crystal, system, functional, remark, result
"Si(111), with one H on each top Si atom", "etch step (*Si)SiH2(OH) → *Si(OH) + SiH2(g) (SiH2 leaving), 1.15 nm² cell", r2SCAN+rVV10, the saddle covers only part of the step, Si-O distance at the transition state (a bond that the reaction forms) 1.83 Å; Si-O distance at the transition state (a bond that the reaction breaks) 1.83 Å; Si-Si distance at the transition state (a bond that the reaction breaks) 2.55 Å; lower bound on the transition state's imaginary frequency 47 cm-1
α-cristobalite SiO2(101) with 4.9 single silanols per nm², "etch step (*O)3Si(CF3) + H2O(g) → (*O)3Si(OH) + CHF3(g) (H2O replacing CF3), 1.63 nm² cell", r2SCAN+rVV10, -, Si-O distance at the transition state (a bond that the reaction forms) 1.74 Å; C-H distance at the transition state (a bond that the reaction forms) 1.76 Å; O-H distance at the transition state (a bond that the reaction breaks) 1.02 Å; Si-C distance at the transition state (a bond that the reaction breaks) 2.58 Å; lower bound on the transition state's imaginary frequency 577 cm-1
amorphous Al2O3 with 7.2×10¹⁴ OH/cm², "reaction SiMe3(NEt2) → SiMe3* + NEt2* (SiMe3(NEt2) = (diethylamino)trimethylsilane), surface cell area 1.11 nm²", r2SCAN+rVV10, one patch of a glass that a learned potential made; the slab has a lower form, Si-O distance at the transition state (a bond that the reaction forms) 1.83 Å; N-Al distance at the transition state (a bond that the reaction forms) 1.99 Å; Si-N distance at the transition state (a bond that the reaction breaks) 2.36 Å; lower bound on the transition state's imaginary frequency 97 cm-1
hydrogen-passivated Si0.5Ge0.5(100)-2×1 surface with a single H bonded to every dimer atom, "etch step (*Ge)2(*GeH)Si(OH) + H2O(g) → (*Ge)2Si(OH)2 + *GeH2 (H2O breaking the Si-Ge dimer bond), site: Si, initial bonds: O 1.66 Å, Ge 2.39 Å, Ge 2.39 Å, Ge 2.46 Å, bond broken: 2.46 Å, cell area: 1.22 nm²", r2SCAN+rVV10, one random arrangement of the alloy, Si-O distance at the transition state (a bond that the reaction forms) 1.88 Å; Ge-H distance at the transition state (a bond that the reaction forms) 2.35 Å; O-H distance at the transition state (a bond that the reaction breaks) 0.99 Å; Si-Ge distance at the transition state (a bond that the reaction breaks) 3.11 Å